First-principles data

Fr2NaTlCl6 (space group Fm-3m), mercury dopant on a sodium site, substitution level 1/4 | r2SCAN meta-GGA | substitution energy E_sub: 3.13 eV
ZrFe4Au (space group F-43m), manganese dopant on an iron site, substitution level 1/16 | SevenNet-0 (machine-learned potential) | substitution energy E_sub: 0.08 eV
Mg2SiO4 (space group P-3m1), Co substituting for Si, 1 in 6 | HSE06 hybrid DFT (remark: doubtful: it includes the strain energy of another functional's geometry) | substitution energy E_sub: 6.90 eV
α2-Ti3Al, rhodium dopant on a titanium site, substitution level 1/18 | SevenNet-l3i5 (machine-learned potential) | substitution energy E_sub: -1.13 eV
Ni10Sn3 (space group P63/m), antimony dopant on a tin site, substitution level 1/6 | HSE06 hybrid DFT | substitution energy E_sub: -0.18 eV
Ag6InAl (space group R-3), magnesium dopant on an indium site, substitution level 1/4 | r2SCAN meta-GGA (remark: doubtful) | substitution energy E_sub: -0.22 eV
CdI2-type SnSe2, beryllium dopant on a tin site, substitution level 1/9 | HSE06+D3(BJ) (remark: doubtful: it includes the strain energy of another functional's geometry) | substitution energy E_sub: 2.56 eV
LaAu2Ge2 (space group I4/mmm), Cu substituting for Au, 1 in 10 | GGA-PBEsol | substitution energy E_sub: 0.15 eV
MoPt6Pd (space group P4/mmm), Cu substituting for Pt (next to 4 Pd and 8 Pt), 1 in 24 | HSE06 hybrid DFT | substitution energy E_sub: 0.15 eV
PdGeS3, iron dopant on a palladium site in a sheet, substitution level 1/4 | HSE06 hybrid DFT (remark: doubtful: it includes the strain energy of another functional's geometry) | substitution energy E_sub: 0.98 eV
TiNbGe (space group P4/nmm), scandium dopant on a titanium site, substitution level 1/8 | PET-OMat-S (machine-learned potential) | substitution energy E_sub: 0.72 eV
Ba2LaRuO6 (space group R-3), lead dopant on a ruthenium site, substitution level 1/4 | r2SCAN meta-GGA (remark: not the ground state) | substitution energy E_sub: 2.31 eV
LaZnSi (space group P-6m2), silver dopant on a zinc site, substitution level 1/8 | GGA-PBEsol | substitution energy E_sub: 0.37 eV
Ga8As3Sb5 (space group Amm2), Te substituting for Sb (site 3 of 4), 1 in 10 | DFT-LDA (remark: doubtful: it includes the strain energy of another functional's geometry) | substitution energy E_sub: 0.15 eV
Ba5SbP2 (space group Fmmm), tellurium dopant on a phosphorus site, substitution level 1/8 | BEEF-vdW (remark: doubtful: it includes the strain energy of another functional's geometry) | substitution energy E_sub: -0.35 eV
Bi4Sb2S2Te7 (space group P1), Ge substituting for Bi (site 3 of 4), 1 in 8 | HSE06+D3(BJ) (remark: doubtful: it includes the strain energy of another functional's geometry) | substitution energy E_sub: 0.82 eV
Nb2AlC MAX phase (space group P63/mmc), Br substituting for C, 1 in 8 | rev-vdW-DF2 (remark: doubtful: it includes the strain energy of another functional's geometry) | substitution energy E_sub: 5.35 eV
MgY2Rh (space group P4/mmm), copper dopant on a magnesium site, substitution level 1/8 | GGA-PBEsol | substitution energy E_sub: 0.21 eV
Y2Co3ZnGe4 (space group C222), scandium dopant on an yttrium site, substitution level 1/6 | r2SCAN meta-GGA | substitution energy E_sub: 0.68 eV
LaAgCu2F8 (space group C2), gold dopant on a copper site (site 2 of 2), substitution level 1/4 | DFT-LDA (remark: doubtful: it includes the strain energy of another functional's geometry) | substitution energy E_sub: 2.17 eV
TaRh2Zn (space group I4/mmm), Cu substituting for Zn, 1 in 8 | r2SCAN+SOC (remark: doubtful: it includes the strain energy of another functional's geometry) | substitution energy E_sub: 0.49 eV
Hf3Si2 (space group P4/mbm), Pb substituting for Si, 1 in 12 | GGA-PBEsol | substitution energy E_sub: 2.73 eV
Sc4C2SbP (space group P-6m2), arsenic dopant on an antimony site, substitution level 1/4 | r2SCAN+SOC (remark: doubtful: it includes the strain energy of another functional's geometry) | substitution energy E_sub: -0.07 eV
Cr3Si (space group Pm-3n), Ag substituting for Cr, 1 in 24 | rMS-RPBEl (remark: doubtful: it includes the strain energy of another functional's geometry) | substitution energy E_sub: 3.28 eV
YB6 (space group Pm-3m), tin dopant on an yttrium site, substitution level 1/8 | DFT-LDA (remark: doubtful: it includes the strain energy of another functional's geometry) | substitution energy E_sub: 4.63 eV
Au (space group Im-3m), Ca substituting for Au, 1 in 32 | GGA-PBEsol | substitution energy E_sub: -1.85 eV
HgZnS2 (space group P-4m2), gallium dopant on a mercury site, substitution level 1/8 | PET-OMat-S (machine-learned potential) | substitution energy E_sub: -0.94 eV
Ti2Pt3Cu3 (space group R32), palladium dopant on a platinum site, substitution level 1/12 | PET-OMAD-S (machine-learned potential) | substitution energy E_sub: 0.42 eV
anorpiment (As2S3), zinc dopant on an arsenic site (site 1 of 4), substitution level 1/16 | r2SCAN+D3(BJ) | substitution energy E_sub: 0.42 eV
Ta9Co2S6 (space group P-62m), Ni substituting for Co, 1 in 4 | AM05 (remark: doubtful: it includes the strain energy of another functional's geometry) | substitution energy E_sub: 0.00 eV
Pb8S7Se (space group Cmmm), iodine dopant on a sulfur site (site 2 of 3), substitution level 1/14 | GGA-PBEsol (remark: doubtful) | substitution energy E_sub: 0.57 eV
La2Pd3IrSn4 (space group C222), nickel dopant on a palladium site (4-fold site), substitution level 1/9 | r2SCAN meta-GGA | substitution energy E_sub: 0.76 eV